* V2MoPd (P4/mmm), (110) surface, 8.7 Å film: r2SCAN DOS within ~0.2 eV of E$_{F}$ 0.875 states/eV per atom
* HfZrGe$_{2}$As$_{2}$ (P4mm, No. 99), neutral arsenic-site vacancy (9-fold site), pure-element reservoirs, 24-atom supercell: SCAN+rVV10 (remark: doubtful: it includes the strain energy of another functional's geometry) formation energy 2.50 eV
* TiCrAlC (P$\bar{6}$m2, No. 187): HSE06 calculated electronic band gap 0.00 eV
* V3W (P4/mmm), neutral V-on-W antisite, 32-atom cell, W-rich: HSE06 (remark: doubtful: it includes the strain energy of another functional's geometry) formation energy 0.20 eV
* Ba2ThAg2Se5 (C2/m), (010) surface, 4.3 Å film: PBEsol surface energy 0.55 J/m2
* BaP$_{2}$O$_{4}$H$_{4}$ (P2/c, No. 13), neutral oxygen-site vacancy, pure-element reservoirs, 44-atom supercell: HSE06+D3(BJ) (remark: doubtful: it includes the strain energy of another functional's geometry) formation energy 4.52 eV
* NbMoCoAl$_{9}$ (P312, No. 149), neutral aluminum-site vacancy (site 3 of 4), supercell of 36 atoms: r2SCAN DOS within ~0.4 eV of E$_{F}$ 0.495 states/eV per atom, spin polarization near E$_{F}$ -5.48 %, total spin magnetic moment of the cell 6.037 Bohr magnetons, highest spin moment of any atom 1.565 Bohr magnetons
* ZrMo$_{4}$, (100)-oriented slab, approx. thickness: 7 Å, orientation: {210} (parent cubic basis): PBEsol calculated electronic band gap 0.00 eV
* Mo$_{7}$Cr (R$\bar{3}$m, No. 166): r2SCAN unit-cell edge length a 8.810 Å, unit-cell parameter c 10.82 Å
* YSeO3F (P21/c), H substituting for O (3-fold site), 1 in 12: r2SCAN (remark: doubtful: the result may have an error that comes from the set-up or the analysis) highest spin moment of any atom 0.187 Bohr magnetons
* Ga$_{3}$Al$_{2}$PAs$_{4}$(010) surface (Cm, No. 8), 6.0 Å thick film: HSE06 surface energy 0.81 J/m2
* CrMnSe4 (P2/m), sheet, 2 layers: r2SCAN E$_{vac}$ − E$_{F}$ 5.87 eV